Formula; System; Functional; Remark; Average distance between the defect Mg atom and 3 neighboring N atoms [angstrom]
β-silicon nitride; substitutional Mg impurity at the Si site adjacent to a substitutional Mg impurity at the Si site (MgSi–MgSi), charge -2, C1 symmetry; HSE06 at r²SCAN's lattice; "the defect has a further local mode, which wasn't calculated; further local modes may be missing"; 1.928